formula & symmetry & case & functional & work function φ [eV] & observed \\
\hline
Ta3AlC & Cmcm & (011) surface & r2SCAN & 4.2 & - \\
A15 GaMo$_3$ & Pm-3n & (210) facet & r2SCAN & 4.5 & - \\
Rh$_2$SrB$_2$ & I4/mmm & (001) facet & r2SCAN & 2.2 & - \\
CuCo$_4$Ti$_3$ & R-3m & (01-18) facet & r2SCAN & 4.4 & - \\
Sn$_2$CuLi$_2$ & I4$_1$/amd & (101) facet & r2SCAN+rVV10 & 3.8 & - \\
C49 HfSi$_2$ & - & (010) facet & PBEsol & 4.3 & HfSi2 (Cmcm): work function 4.51 eV (298 K) \\
Be$_3$Pd$_2$Rh & P-3m1 & (10-10) facet & r2SCAN & 4.7 & - \\
Pb$_3$Y$_5$ & P6$_3$/mcm & (10-10) facet & r2SCAN & 4.2 & - \\
Ni$_2$Hf$_2$P$_3$ & C2/m & (20-3) facet, no spin & r2SCAN & 3.8 & - \\
CdNa$_8$ & I4/mmm & (110) facet & r2SCAN+rVV10 & 2.8 & - \\
L21 VCo$_2$Si & - & (111) facet & r2SCAN & 4.8 & - \\
antiperovskite AlEr$_3$C & - & (210) facet & r2SCAN & 3.1 & - \\
RhSm & Pm-3m & (210) facet & r2SCAN & 3.0 & - \\
Au$_7$Pd$_3$Li$_2$ & Fmmm & (110) facet & r2SCAN+rVV10 & 4.9 & - \\
RaRhP & P213 & (210) surface & r2SCAN & 2.7 & - \\
Zn$_2$Ag$_4$Sc$_3$ & Cccm & (101) facet & r2SCAN+rVV10 & 3.8 & - \\